compound  space group  system  method  result  lab value
delafossite ScCuO2  R-3m, rhombohedral  uniaxial strain ∥ [1-100]: -1.6%  r²SCAN+D3(BJ)-ATM  lowest Γ-point phonon frequency excluding acoustic modes (imaginary reported as negative) 137.4 1/cm; mean electronic dielectric constant ε∞ 5.557; mean long-wavelength refractive index 2.357  -
Mg2HgZn5Te8  P3m1  -  PET-OMat-S+D3(BJ) (machine-learned potential)  lowest Γ-point phonon frequency excluding acoustic modes (imaginary reported as negative) 13.96 1/cm  -
BiTlF6  R-3  -  PBEsol  lowest Γ-point phonon frequency excluding acoustic modes (imaginary reported as negative) 66.06 1/cm; mean electronic dielectric constant ε∞ 3.109; mean long-wavelength refractive index 1.763  -
cubic CaSiO3 perovskite  Pm-3m, cubic  uniaxial strain ∥ [001]: +1%  LDA  lowest Γ-point phonon frequency excluding acoustic modes (imaginary reported as negative) 217.0 1/cm; mean electronic dielectric constant ε∞ 3.823; mean long-wavelength refractive index 1.955; signed birefringence (nε − nω) 0.005  unstrained CaSiO3 (phase not stated): refractive index = 1.62; unstrained CaSiO3 (wollastonite, P-1): size of the birefringence = 0.014 (at 589 nm, gamma minus alpha)